Calculated properties

At the r²SCAN on r²SCAN+rVV10 geometries level, a surface Zn atom (bonded to 3 O, and to P of the adsorbate; 1.4 Å below the adsorbate-free surface's top heavy atom) beside intact adsorbed PH3 on hydroxylated w-ZnO(0001) with a bridging OH coverage of 5.6 nm⁻² (surface concentration Γ = 0.92 nm⁻²) (remark: the slab has an unscreened polarization field; a bond of the surface opens) shows a Bader charge of Zn (ground state) of 1.19 e and a Bader charge of Zn (with the core hole, counting its charge) of 1.75 e. At the r²SCAN level, vacancy-mediated migration of Zn in tantalum nitride (P-6m2) (substitutional on the N site, paired with V_N) shows a Bader charge of Zn (in the lowest state) of -0.92 e, a magnetic moment of Zn (in the lowest state) of 0.09 μB, a relaxation volume (in the lowest state) of 12.0 Å³, a shortest Zn-Ta distance (in the lowest state) of 2.31 Å and a shortest Zn-N distance (in the lowest state) of 2.92 Å.